compound & space group & case & method & remark & principal ⁶⁹Ga hyperfine value (smallest in size) [MHz] & principal ⁶⁹Ga hyperfine value (middle in size) [MHz] & principal ⁶⁹Ga hyperfine value (largest in size) [MHz] \\
\hline
GaN & - & nitrogen interstitial, charge +2, spin 1/2, about C1 symmetry, nucleus: Ga with 4 N at 1.87 to 2.12 Å, 2.12 Å from the atom with the most spin & HSE06 & the isotropic part lacks core polarization & -3.95 & -9.87 & -10.2 \\
InGaZnO$_4$ & No. 10 & sulfur on the oxygen site, Ga and Zn ordered in rows, charge +3, spin 1/2, on the O site with 3 In and 1 Zn at a mean 2.12 Å, about C1 symmetry, nucleus: Ga with 5 O at 1.86 to 2.15 Å, 4.13 Å from the atom with the most spin & HSE06 & this charge is never the stable one; the isotropic part lacks core polarization & -4.14 & -4.23 & -4.84 \\